A (010) slab of FeBi2F8 (iron bismuth fluoride) (No. 12) (d_slab = 3.7 Å) was studied in HISS (remark: doubtful: it includes the strain energy of another functional's geometry), where its E_surf equals 0.33 J m-2.

Within r2SCAN, Sc2PBi (11-20) (No. 160) (d_slab = 3.7 Å) is found to have an E_surf of 0.84 J m-2.

A (110) slab of Mg3HfNi4 intermetallic (No. 123) (d_slab = 10.9 Å) was studied in r2SCAN, where its E_surf equals 1.47 J m-2.

Within r²SCAN+D3(BJ), Ca5As4P4 (010) (No. 12) (d_slab = 18.1 Å) is found to have an E_surf of 0.81 J m-2.

A (11-20) slab of LaAg2Sn intermetallic (No. 194) (d_slab = 11.9 Å) was studied in r²SCAN+SOC (remark: doubtful: it includes the strain energy of another functional's geometry), where its E_surf equals 0.94 J m-2.

The (110) surface of Ca3Zn2Ga (P4/mmm) (7.6 Å film) was studied in N12 (remark: doubtful: it includes the strain energy of another functional's geometry), where its E_surf equals 0.81 J m-2.

Within MS1, a (001) slab of TiAl12 intermetallic (No. 204) (d_slab = 7.6 Å) (remark: doubtful: it includes the strain energy of another functional's geometry) is found to have an E_surf of 0.99 J m-2.

aluminum arsenate (100) (No. 65) (d_slab = 6.0 Å) was studied in LDA (remark: doubtful: it includes the strain energy of another functional's geometry), where its E_surf equals 2.34 J m-2.

The (100) surface of In3Ga2Sn2 (C2/m) (5.1 Å film) was studied in r2SCAN, where its E_surf equals 0.37 J m-2.

Within LDA, a (100) slab of FeCo3Pd3 intermetallic (No. 44) (d_slab = 5.3 Å) (remark: doubtful: it includes the strain energy of another functional's geometry) is found to have an E_surf of 2.71 J m-2.

Within r2SCAN, a (001) slab of Co2Ni intermetallic (No. 141) (d_slab = 10.3 Å) is found to have an E_surf of 2.47 J m-2.

The (001) surface of LaZrCu (Cmcm) (4.9 Å film) was studied in PBEsol, where its E_surf equals 1.23 J m-2.

Within rVV10, the (101) surface of Co5Si (P4/mmm) (9.9 Å film) (remark: doubtful: it includes the strain energy of another functional's geometry) is found to have an E_surf of 2.36 J m-2.

Within r2SCAN, the (110) surface of Mg4Pd5Au (P4/mmm) (9.1 Å film) is found to have an E_surf of 1.16 J m-2.

A (101) slab of Ca9In4 intermetallic (No. 87) (d_slab = 14.7 Å) was studied in PBEsol, where its E_surf equals 0.66 J m-2.

Within r2SCAN, the (110) surface of YNiCu (Pmma) (9.4 Å film) is found to have an E_surf of 1.38 J m-2.

ordered GaP0.8As0.2 (100) (No. 119) (d_slab = 5.8 Å) was studied in MACE-MPA-0 (machine-learned potential), where its E_surf equals 0.70 J m-2.

Within r²SCAN+SOC, a (10-10) slab of YScPt intermetallic (No. 189) (d_slab = 6.1 Å) (remark: doubtful: it includes the strain energy of another functional's geometry) is found to have an E_surf of 1.36 J m-2.

sodium tetrafluoroaluminate (110) (No. 63) (d_slab = 7.1 Å) was studied in PET-MAD-S 1.6 (machine-learned potential), where its E_surf equals 0.60 J m-2.

Within PBEsol, a (001) slab of Rh3Ni2CuAl6 intermetallic (No. 12) (d_slab = 18.7 Å) is found to have an E_surf of 1.75 J m-2.

A (010) slab of MgRhSi2 (magnesium rhodium silicide) (No. 63) (d_slab = 17.9 Å) was studied in LDA (remark: doubtful: it includes the strain energy of another functional's geometry), where its E_surf equals 1.32 J m-2.

Within HISS, the (001) surface of YAgS2 (P-421m) (12.2 Å film) (remark: doubtful: it includes the strain energy of another functional's geometry) is found to have an E_surf of 0.64 J m-2.

A (100) slab of Zr2AuAg intermetallic (No. 139) (d_slab = 8.5 Å) was studied in PBEsol, where its E_surf equals 1.64 J m-2.

Within PET-OMat-S (machine-learned potential), a (100) slab of Fe8Al2Si (iron aluminum silicide) (No. 12) (d_slab = 15.0 Å) is found to have an E_surf of 2.34 J m-2.

Within SG4, a (010) slab of MgY3Ir3Zn2 intermetallic (No. 38) (d_slab = 6.1 Å) (remark: doubtful: it includes the strain energy of another functional's geometry) is found to have an E_surf of 1.64 J m-2.

A (110) slab of TiNb intermetallic (No. 123) (d_slab = 9.7 Å) was studied in PET-OMAD-S (machine-learned potential), where its E_surf equals 1.84 J m-2.

Within r2SCAN, dinickel silicide (111) (No. 225) (d_slab = 6.1 Å) is found to have an E_surf of 1.49 J m-2.

Within HSE06, a (10-10) slab of HgBi2 intermetallic (No. 164) (d_slab = 7.8 Å) (remark: doubtful: it includes the strain energy of another functional's geometry) is found to have an E_surf of 0.37 J m-2.

Within mBEEF, a (110) slab of Ti4RuAg intermetallic (No. 123) (d_slab = 8.5 Å) (remark: doubtful: it includes the strain energy of another functional's geometry) is found to have an E_surf of 2.05 J m-2.

Within r²SCAN+D3(BJ)+SOC, a (11-20) slab of FrScSe2 (francium scandium selenide) (No. 194) (d_slab = 4.0 Å) (remark: doubtful: it includes the strain energy of another functional's geometry) is found to have an E_surf of 0.31 J m-2.

Within r²SCAN+D3(BJ)-ATM, a (001) slab of Cs3AuGe4 (cesium gold germanide) (No. 59) (d_slab = 12.2 Å) is found to have an E_surf of 0.50 J m-2.

The (11-20) surface of LaAuGe (P-6m2) (11.0 Å film) was studied in PBEsol, where its E_surf equals 1.23 J m-2.